* sinoite (Si2ON2), P on the N site: DD-RSH-CAM (remark: the host's gap may be too wide) (0/+1) defect level above the top of the valence band 1.81 eV, (0/+1) defect level below the bottom of the conduction band 6.30 eV, (-2/0) defect level above the top of the valence band 6.87 eV, (-2/0) defect level below the bottom of the conduction band 1.24 eV
* indium adatom on a free-standing trigonal-prismatic (2H) WSe2 monolayer: dielectric-dependent range-separated hybrid r²SCAN (remark: a charge is only barely stable; such values missed their lab check) (-1/0) defect level above the top of the valence band 2.52 eV, (-1/0) defect level below the bottom of the conduction band 0.06 eV, (0/-1) transition level referenced to vacuum -3.25 eV
* zircon-type HfSiO4, Sn on the Hf site: G0W0@r²SCAN + r²SCAN relaxation energies (remark: the host's gap may be too narrow; not converged with the cell's size; not checked against measurements) (-2/0) defect level above the top of the valence band 5.33 eV
* β-Si3N4 (P63/m), Re on Si's site, net spin 1 μB at charge +2 and 2 μB at charge +1: HSE06 (+1/+2) defect level above the top of the valence band 0.78 eV, (+1/+2) defect level below the bottom of the conduction band 4.99 eV
* zinc blende Si0.5Ge0.5, S on the Si site, ordered alloy, ground-state structure in each charge state: HSE06 (remark: not checked against measurements) (+1/+2) defect level above the top of the valence band 0.39 eV, shift per unit pressure of the (+2/+1) defect level measured from the valence band edge, ET − EV -1 meV/GPa, d(EC − ET)/dp, +2/+1 level -16 meV/GPa
* 4H-SiC, Pt on the Si site, at a hexagonal (h) Si lattice site, total spin moment 1 μB in the +1 charge state and 2 μB in the 0 charge state: HSE06 (remark: the spin is unsure) (0/+1) defect level above the top of the valence band 1.13 eV, (0/+1) defect level below the bottom of the conduction band 2.01 eV
* zincite (ZnO), K on the Zn site, most stable geometry for each charge state: HSE06 (remark: not checked against measurements) (-1/0) defect level above the top of the valence band 0.39 eV, shift per unit pressure of the (0/-1) defect level measured from the valence band edge, ET − EV -14 meV/GPa, d(EC − ET)/dp, 0/-1 level 30 meV/GPa
* cobalt atom replacing tungsten next to a missing sulfur atom in a free-standing 2H-WS2 monolayer: r²SCAN+rVV10+SOC (remark: such values missed their lab check) (-2/-1) defect level above the top of the valence band 2.44 eV, (-2/-1) defect level below the bottom of the conduction band -0.73 eV, (-1/-2) transition level referenced to vacuum -3.29 eV
* bixbyite In2O3 (Ia-3), Cu on In's site, on the In site with 6 O neighbours at a mean 2.19 Å, net spin 2 μB at charge 0 and 1 μB at charge -1, in a metastable form at charge 0: r2SCAN (remark: this method missed its lab check) (-1/0) defect level above the top of the valence band 1.36 eV, (-1/0) defect level below the bottom of the conduction band 0.31 eV
* Cl on S's site beside a vacancy of S in the same plane in free-standing monolayer 2H-MoS2: rev-vdW-DF2 (remark: such values missed their lab check) (0/+1) defect level above the top of the valence band 0.66 eV, (0/+1) defect level below the bottom of the conduction band 1.07 eV, (+1/0) transition level referenced to vacuum -5.50 eV, (-1/0) defect level above the top of the valence band 1.72 eV, (-1/0) defect level below the bottom of the conduction band 0.01 eV, (0/-1) transition level referenced to vacuum -4.44 eV
* beta-Ga2O3 (C2/m), Ca on the Ga site, most stable geometry for each charge state: HSE06 (remark: not checked against measurements) (-1/0) defect level above the top of the valence band 0.77 eV, shift per unit pressure of the (0/-1) defect level measured from the valence band edge, ET − EV -4 meV/GPa, d(EC − ET)/dp, 0/-1 level 50 meV/GPa
* cubic GaAs, O in an interstitial position: r²SCAN with HSE06 band edges (remark: a lower state may be missing; spin-orbit coupling matters here, and is left out; a charge may not be stable) (-2/0) defect level above the top of the valence band 1.13 eV, (-2/0) defect level below the bottom of the conduction band 0.22 eV
* Si-I, Ni on a lattice site, most stable geometry for each charge state: r2SCAN (remark: the spin is unsure; one charge would lose its carrier to a band) (-2/-1) defect level above the top of the valence band 0.88 eV, shift per unit pressure of the (-1/-2) defect level measured from the valence band edge, ET − EV 6 meV/GPa, d(EC − ET)/dp, -1/-2 level -24 meV/GPa; vs expt.: Si (Fd-3m): defect level above the valence band 0.76 eV (for Ni, acceptor, second of two levels)
* BN (F-43m), As in an interstitial position: G0W0@r²SCAN + r²SCAN relaxation energies (remark: a lower state may be missing; not converged with the cell's size; the host's gap may be too narrow; the guest may have taken a host atom's site; not checked against measurements) (0/+1) defect level above the top of the valence band 3.48 eV
* oxygen interstitial (O_i) in amorphous In-Ga oxide with In:Ga = 1:2, average over sites: HSE06 (remark: a learned potential made the glass; not checked against measurements, and a related check on crystals missed) (-2/0) defect level above the top of the valence band 1.66 eV
* adsorbed Ti adatom on a free-standing single puckered layer of SnS: HSE06 (remark: the defect holds the carrier little better than the perfect sheet does; the same atoms are lower as another defect; an unsure charge correction; such values missed their lab check) (-2/-1) defect level above the top of the valence band 2.46 eV, (-2/-1) defect level below the bottom of the conduction band -0.23 eV, (-1/-2) transition level referenced to vacuum -2.75 eV